First-principles data

amorphous lanthanum-aluminum-oxygen (20 at.% La, 20 at.% Al and 60 at.% O), interstitial Cu, arithmetic mean over sites
functional: DFT-HSE06
remark: this method missed its lab check; a learned potential made the glass
unrelaxed charge transition level from E$_{VBM}$, +3 → +2 in the +3 geometry: 1.74 eV
vertical defect level below E$_{c}$, charge state +3 to +2: 3.53 eV
unrelaxed charge transition level from E$_{VBM}$, +2 → +1 in the +2 geometry: 3.49 eV
vertical defect level below E$_{c}$, charge state +2 to +1: 1.78 eV
unrelaxed charge transition level from E$_{VBM}$, +1 → +2 in the +1 geometry: 0.08 eV
vertical defect level below E$_{c}$, charge state +1 to +2: 5.20 eV

amorphous aluminum-magnesium-oxygen (28.6 at.% Al, 14.3 at.% Mg and 57.1 at.% O)
functional: r2SCAN+rVV10
remark: a learned potential made the glass
mass density ρ$_{m}$: 3.02 g cm⁻³

amorphous aluminum-hafnium-oxygen (25 at.% Al, 12.5 at.% Hf and 62.5 at.% O), Ce-on-Al substitution
functional: DFT-HSE06
remark: this method failed its lab check; a learned potential made the glass
σ of ε(+1/0) − E$_{VBM}$ over sites: 0.32 eV

amorphous Si87Ta13 oxide
functional: DFT-r2SCAN
remark: a learned potential made the glass
theoretical band gap including tail states: 4.779 eV

a-Hf$_{0.5}$Mg$_{0.28}$Zr$_{0.22}$O$_{x}$
functional: r2SCAN+rVV10
remark: a learned potential made the glass
c$_{v}$ (harmonic, 500 K): 0.422 kJ/(kg K)
c$_{v}$ (harmonic, 600 K): 0.436 kJ/(kg K)

a-Si$_{0.56}$Mg$_{0.39}$Al$_{0.05}$O$_{x}$
functional: a learned potential
dens.: 2.520 g cm⁻³
total atomic number density: 75.567 atoms/nm³
⟨CN_cation⟩: 4.298

amorphous aluminum-nitrogen-oxygen (42.9 at.% Al, 14.3 at.% N and 42.9 at.% O), O vacancy defect, site-averaged, electron reservoir at the VBM and atomic reservoir of O$_{2}$ molecules
functional: DFT-r2SCAN
remark: the same calculation in HSE06 failed its lab check in oxides; a learned potential made the glass
defect formation energy (q = +2): 1.69 eV
defect formation energy (q = +1): 4.35 eV
defect formation energy (q = 0): 6.28 eV
defect formation energy (q = -1): 10.26 eV
defect formation energy (q = -2): 14.25 eV

amorphous niobium-oxygen (28.6 at.% Nb and 71.4 at.% O), interstitial Ni, arithmetic mean over sites
functional: DFT-HSE06
remark: this method failed its lab check; a learned potential made the glass; only 2 of 6 sites gave a value
effective Hubbard U in charge state +1: 0.58 eV

a-Sn$_{0.75}$Zr$_{0.11}$In$_{0.09}$Zn$_{0.05}$O$_{x}$
functional: r2SCAN+rVV10
remark: a learned potential made the glass; this method failed its lab check; its conductivities tend to be low
harmonic Allen-Feldman heat conductivity at room temperature: 0.833 W m⁻¹ K⁻¹
α(300 K): 0.340 mm²/s

a-Al$_{0.81}$Ta$_{0.07}$Hf$_{0.06}$La$_{0.06}$O$_{x}$
functional: r2SCAN+rVV10
remark: a learned potential made the glass
mass density ρ$_{m}$: 4.46 g cm⁻³

a-InGaAlO$_{x}$ (In:Ga:Al = 51:32:17)
functional: r2SCAN+rVV10
remark: a learned potential made the glass; this method failed its lab check; its conductivities tend to be low
harmonic (Allen-Feldman) thermal conductivity at 600 K: 0.885 W m⁻¹ K⁻¹

a-As$_{0.49}$S$_{0.32}$Ge$_{0.19}$
functional: r2SCAN+rVV10
remark: a learned potential made the glass; this method failed its lab check; its conductivities tend to be low
harmonic (Allen-Feldman) thermal conductivity at 100 K: 0.153 W m⁻¹ K⁻¹
harmonic (Allen-Feldman) thermal conductivity at 150 K: 0.166 W m⁻¹ K⁻¹
harmonic (Allen-Feldman) thermal conductivity at 200 K: 0.172 W m⁻¹ K⁻¹
harmonic (Allen-Feldman) thermal conductivity at 250 K: 0.176 W m⁻¹ K⁻¹
harmonic (Allen-Feldman) thermal conductivity at 400 K: 0.180 W m⁻¹ K⁻¹
harmonic (Allen-Feldman) thermal conductivity at 500 K: 0.181 W m⁻¹ K⁻¹